Calculated properties

| crystal | case | method | remark | result |
|---|---|---|---|---|
| isolated In adatom at the A step of stepped Au(111) (square microfacet) | - | transition-state theory on r²SCAN+rVV10 | this method missed its lab check on barriers | rate constant k(25 °C) per path for hops along the step's lower edge 6.3e+07 s⁻¹; rate constant k(100 °C) per path for hops along the step's lower edge 5.4e+08 s⁻¹; rate constant k(250 °C) per path for hops along the step's lower edge 6.3e+09 s⁻¹; rate constant k(400 °C) per path for hops along the step's lower edge 2.4e+10 s⁻¹ |
| bare rutile GeO2(110) | reaction Ge(acac)* + Hacac(g) → Ge(acac)2* + H* (on O) at a top Ge atom (originally bonded to 5 O), 1.43 nm² cell | ωB97M-V//r²SCAN+rVV10 | not checked against measurements; a state may be metastable; sensitive to the slab's thickness | energy of reaction for ligand uptake 0.03 eV |
| interstitial Ga near the interface of amorphous Al2O3 on amorphous InGa3Zn2O8 | 1.3 Å into the amorphous InGa3Zn2O8 from interface 1, bonded to 4 O at charge +3, bonded to 1 Ga + 3 O at charge +1 | DFT-HSE06 | one site in one model; the defect moves or rebonds away from this site | total spin moment in charge state +1 0.00 μ_B; nearest-neighbor distance of the Ga atom, to O, charge state +1 1.898 Å; partial charge of the gallium atom from intrinsic atomic orbitals, charge state +1 0.77 e |
| zinc-blende GaAs | substitutional Pd on the Ga site, total spin moment of 2 μB in the +1 charge state and 3 μB in the 0 charge state | DD-r²SCAN + one-dimensional multiphonon theory with HSE06 coupling | the spin is unsure; from an extrapolated curve; such values missed their lab check badly, and real capture can be far faster | direct multiphonon-emission cross section for valence-band hole capture at 300 K, q = 0 2.3e-14 cm² |
| hydroxylated m-HfO2(-111) with terminal and bridging OH coverages of 2.3 and 2.3 nm⁻² | N atom (bonded to 2 C and Zr, and to Hf of the surface) of intact adsorbed ZrCp(NMe2)3, adsorption density 0.76 nm⁻² | HSE06 ΔSCF on r²SCAN+rVV10 geometries | not checked against measurements | N 1s chemical shift relative to N bonded to 2 C and Zr in gaseous cyclopentadienyltris(dimethylamido)zirconium, averaged over 3 such atoms 0.39 eV |
| P-for-Si substitution at a Si dangling bond with three N back-bonds near the interface of Si3N4 on polar Al0.25Ga0.75N surfaces | 1.0 Å into amorphous Si3N4 from interface 2 (N face, (000-1), of Al0.25Ga0.75N) | TASK | one site in one model; the defect moves or rebonds away from this site; the same calculation in HSE06 missed its lab check | ε(+2/0) − E_VBM, Al0.25Ga0.75N 1.40 eV |
| aqueous-phase hydrolysis of the Ge-Si linkage by H3O⁺ in the Ge(OH)3-SiH3 cluster representing SiGe | dissociative mechanism, 3 additional explicit waters, etchant concentration 1 mol/L | ωB97M-V/SMD//B3LYP-D4 | this method missed its lab check; the change with temperature is unreliable; probably too high, as the hydronium must stay beside the bond; ωB97M-V's barriers for Ge and SiGe are far above those from measured etch rates | Gibbs free energy of activation ΔG‡ at 80 °C for the greatest climb from the reactants or any previously reached minimum 243.1 kJ mol⁻¹; log₁₀(k_TST/s⁻¹) per bond (80 °C, [etchant] = 1 M) -23.1; Gibbs free energy of activation ΔG‡ at 160 °C for the greatest climb from the reactants or any previously reached minimum 259.2 kJ mol⁻¹; log₁₀(k_TST/s⁻¹) per bond (160 °C, [etchant] = 1 M) -18.3 |
| the transition state of the gas-phase silylation GeCl4 + Si2Cl6 → GeCl3SiCl3 + SiCl4 | singlet path | ωB97X-D3(BJ) | - | imaginary frequency ν‡ (absolute value) 199 cm-1; sum of Hirshfeld atomic charges Σq over the fragment from reactant 1 0.26 e |